formula, space group, case, functional, remark, result
SrMgScCd, -, "slab cut parallel to the (110) plane, thickness ~8 Å, Ba replacing the outermost Sr atoms", DFT (LDA), -, DOS near E_F (about ±0.2 eV) 1.047 states/eV per atom
PtNiSi₂, Pmn2₁, -, DFT-PBEsol, -, DOS near E_F (about ±0.2 eV) 0.289 states/eV per atom
Mo₂ReS₅Se, -, isolated sheet, WC, doubtful, DOS near E_F (about ±0.4 eV) 0.369 states/eV per atom
TiTaSi₄, C2/m, "(100)-oriented surface, 13.6-Å-thick slab", DFT-PBEsol, -, DOS near E_F (about ±0.2 eV) 0.575 states/eV per atom
In₂Ga₂AlAs₅, Cm, -, SCAN, doubtful: it includes the strain energy of another functional's geometry, ΔE_f -0.38 eV per atom
fcc palladium, -, -, DFT (LDA), -, DOS near E_F (about ±0.4 eV) 1.618 states/eV per atom
TiSn₃S₄TeSe₃, Cm, -, DFT-PBEsol, -, "DOS near E_F (about ±0.4 eV) 0.307 states/eV per atom; energy of mixing ΔE_mix (reference states: TiSn₃S₄Te₄ and TiSn₃S₄Se₄, both in space group C2/m) -2.950 meV/atom"
IrCoAl₂, P4/mmm, "(110)-oriented surface, 8.3-Å-thick slab", CHGNet 0.3.0 (machine-learned potential), -, surface energy σ 1.12 J/m2
Rb₂AgInBr₃Cl₃, Fmm2, -, PET-MAD-S 1.6 (machine-learned potential), doubtful: the cell and its end members may not have kept one structure, "energy of mixing ΔE_mix (reference states: Rb₂AgInBr₆ and Rb₂AgInCl₆, both in space group Fm-3m) 4.057 meV/atom"
Nb2CN, P-6m2, "Sb substituting for Nb, 25% Sb", DFT (LDA), -, DOS near E_F (about ±0.4 eV) 0.435 states/eV per atom
TaNb₅O₁₅, P1, -, DFT-PBEsol, -, volume per atom 12.7 Å³ per atom
Hf₂ZrC₃, P-3m1, "(10-10)-oriented surface, 11.3-Å-thick slab", DFT-PBEsol, -, average nearest-neighbor distance 2.208 angstrom; distance between the top and bottom atomic planes of the slab 9.995 angstrom; minimum distance between any two atoms 2.117 angstrom